First-principles data

Mo(C6H6)2 adsorbed on a full inhibitor layer of butanethiol (bound by BuSH → C4H9S* + ½ H2; 5.9 per nm²) on bare Mo(110) (1.54 nm² cell, gas at 10 Pa) was studied in transition-state theory on r2SCAN+rVV10 (remark: not checked against measurements; a structure isn't fully relaxed; with estimated vibrations), where its log10 of the equilibrium fractional coverage by the intact molecule at 250 °C, ignoring reactions equals -9.7.
Hf(NO3)4 adsorbed on amorphous HfO2 with 6.7 OH per nm² (1.19 nm² cell, gas at 10 Pa) was studied in transition-state theory on rev-vdW-DF2//r2SCAN+rVV10 (remark: not checked against measurements; a lower, reacted state exists; one patch of a glass that a learned potential made), where its log10 of the equilibrium fractional coverage by the intact molecule at 250 °C, ignoring reactions equals 0.0.
Within transition-state theory on HSE06-D3(BJ)//r2SCAN+rVV10, HfCl4 adsorbed on a-SiO<sub>2</sub> substrate with 4.1 Si-CH<sub>3</sub> sites per square nanometre (10 Pa gas pressure, 1.45 nm² cell) (remark: not checked against measurements; one patch of a glass that a learned potential made; the slab may have a lower form) is found to have a log10 of the equilibrium fractional coverage by the intact molecule at 250 °C, ignoring reactions of -3.6.
Within transition-state theory on r2SCAN+rVV10, MoF6 adsorbed on a full inhibitor layer of trimethoxy(propyl)silane (bound by Si(nPr)(OMe)3 → SiC5H13O2* + CH2O* + ½ H2; 2.0 per nm²), less one molecule per cell, on bare (110) face of tungsten (10 Pa gas pressure, 1.48 nm² cell) (remark: not checked against measurements; the reference layer relaxed to a lower form; with estimated vibrations) is found to have a log10 of the equilibrium fractional coverage by the intact molecule at 400 °C, ignoring reactions of 0.0.
Within transition-state theory on r2SCAN+rVV10, HfCl4 adsorbed on a full inhibitor layer of benzenethiol (bound by PhSH → C6H5* + S* + ½ H2; 1.9 per nm²) on bare (0001) face of ruthenium (10 Pa gas pressure, 1.57 nm² cell) (remark: not checked against measurements; the inhibitors move aside, over an unknown barrier; with estimated vibrations) is found to have a log10 of the equilibrium fractional coverage by the intact molecule at 250 °C, ignoring reactions of -6.6.
Mo(CO)6 adsorbed on β-phase Si<sub>3</sub>N<sub>4</sub>(0001) covered by 6.0 OH and 6.0 NH per nm² (10 Pa gas pressure, 1.50 nm² cell) was studied in transition-state theory on rev-vdW-DF2//r2SCAN+rVV10 (remark: not checked against measurements; the slab has a lower form), where its log10 of the equilibrium fractional coverage by the intact molecule at 250 °C, ignoring reactions equals -9.3.
Pinacolborane adsorbed on bare TiN(100) surface (10 Pa gas pressure, 1.16 nm² cell) was studied in transition-state theory on rev-vdW-DF2//r2SCAN+rVV10 (remark: not checked against measurements), where its log10 of the equilibrium fractional coverage by the intact molecule at 250 °C, ignoring reactions equals -0.8.
Benzaldehyde adsorbed on amorphous Al2O3 with 7.2 OH per nm² (1.11 nm² cell, gas at 10 Pa) was studied in transition-state theory on HSE06-D3(BJ)//r2SCAN+rVV10 (remark: not checked against measurements; one patch of a glass that a learned potential made; the slab has a lower form), where its log10 of the equilibrium fractional coverage by the intact molecule at 250 °C, ignoring reactions equals -3.1.